Simulation summary

| Formula | Space group | System | Theory | Remark | Result | experiment |
|---|---|---|---|---|---|---|
| InHgAg2 | Pmmn, #59 | - | r²SCAN+rVV10 | - | net magnetization 0.00 μB per atom | - |
| Al3BO6 | P-1, #2 | - | r²SCAN | - | formation energy from the elements -3.00 eV/atom | - |
| V11MnN6H2 | Pm, #6 | double counting: following, bands: r2scan, kelvin: 600 | r²SCAN+DMFT at 600 K, paramagnetic | - | DMFT-calculated electronic gap of the paramagnet 0.0 eV | - |
| IrCrSi2 | Pmn2_1, #31 | - | r²SCAN | - | net magnetization 0.00 μB per atom | - |
| HfAl2Sr2O7(100) | P-42_1m, #113 | - | r²SCAN | - | surface energy per unit area 1.30 J/m² | - |
| V3AuO6 | Pm, #6 | - | r²SCAN+U | the magnetic order is undecided | maximum atomic magnetic moment μ_max 1.46 μB; volume magnetization μ0M 0.20 T; unsigned degree of spin polarisation at EF 46 %; min(E_non-FM) − EFM 0.0 meV per magnetic atom | - |
| Ni4Ti2P3 | Pnma, #62 | - | r²SCAN+rVV10 | - | average volume per atom 11.9 Å3/atom | - |
| CrP2N4 | P2/c, #13 | - | r²SCAN+rVV10 | - | average volume per atom 14.9 Å3/atom | - |
| HfInSbS5 | Pnma, #62 | - | r²SCAN+rVV10 | - | formation energy from the elements -0.97 eV/atom | - |
| CoBaTe3 | P2_1/c, #14 | - | r²SCAN | - | average volume per atom 32.2 Å3/atom | - |
| TiMnCa2Sr2Ge2O12 | P1, #1 | - | HSE | - | bandgap calculated with spin–orbit coupling (SOC) 2.80 eV | - |
| NiSrC | C2/m, #12 | - | r²SCAN | - | formation energy from the elements 0.06 eV/atom | - |
| BiFe3O6 | Pc | - | r²SCAN+U+rVV10 | - | average volume per atom 11.1 Å3/atom | - |
| Ta2TiO7 | P6_3/mmc, #194 | - | r²SCAN+rVV10 | - | formation energy from the elements -2.90 eV/atom | - |
| NiN2O2F4 | P2_1/c, #14 | - | r²SCAN+rVV10 | - | formation energy from the elements -1.10 eV/atom | - |
| RhCu2SrN3 | P-1, #2 | - | r²SCAN | - | average volume per atom 14.5 Å3/atom | - |
| GaZnMn6Nb6Si4 | C2/m, #12 | - | r²SCAN | - | calculated density 7.37 g cm⁻³; decomposition energy ΔEd (compound minus competing phases) 79 meV/atom; cohesive energy per atom 4.91 eV/atom; density of states at the Fermi level 0.51 per eV per atom | - |
| Ag5SbPON | P1, #1 | - | r²SCAN+rVV10 | - | calculated density 7.89 g cm⁻³; decomposition energy ΔEd (compound minus competing phases) 42 meV/atom | - |
| VSb3S6 | P2_1/m, #11 | - | r²SCAN+rVV10 | - | average volume per atom 23.4 Å3/atom | - |
| SeO2 | Cccm, #66 | - | HSE06+D3 | - | Heyd–Scuseria–Ernzerhof (HSE06) bulk modulus B 18 GPa; modulus of rigidity from HSE06 8 GPa; E (HSE06) 20 GPa | - |
| Ru2P2S | Cmc2_1, #36 | - | r²SCAN+rVV10 | - | computed energy gap 0.00 eV | - |
| Ga2O3 | Pnma, #62 | without spin polarization | r²SCAN+rVV10 | - | computed minimum vertical gap between the valence and conduction bands 2.17 eV | Ga2O3 (β, C2/m): smallest direct gap 4.9 eV (ARPES) |
| Bi2MgSnO8 | Imm2 | - | r²SCAN+rVV10 | - | formation energy from the elements -1.55 eV/atom | - |
| Mn2NiGe | I4/mmm | - | r²SCAN | - | bulk modulus K 110 GPa | - |